First-principles data

| Formula | Case | Theory | Remark | Result |
|---|---|---|---|---|
| amorphous Ga-Zn oxide (Ga:Zn = 1:1) | Zn atom (bonded to 4 O; 2.44 Å from the defect) at interstitial H (charge +1; as a hydroxyl; nearest metals Zn at 2.4 Å, Zn at 2.4 Å, Zn at 2.4 Å, Zn at 2.7 Å and Ga at 2.7 Å) | r²SCAN | not checked against measurements; a learned potential made the glass; without the cell's charged background, about 0.2 eV higher per unit of positive charge; with the core hole its sign may differ | Zn 1s binding energy shift without final-state effects, relative to the Zn average in the defect-free film -0.04 eV; Zn 1s BE shift (initial state only, same atom, defective minus pristine) 0.07 eV |
| OH-covered a-Al2O3 with 7.2 OH nm⁻² | reaction O-H* + AlMe3 → O-AlMe2* + CH4 (first ligand exchange), A = 1.11 nm² per surface cell | rev-vdW-DF2//r2SCAN+rVV10 | r2SCAN+rVV10 missed its lab check on barriers; one patch of a glass that a learned potential made | activation barrier from the adsorbed state 0.31 eV; transition-state energy relative to the separated reactants -1.31 eV; reverse barrier height with respect to the products in their adsorbed state 1.97 eV |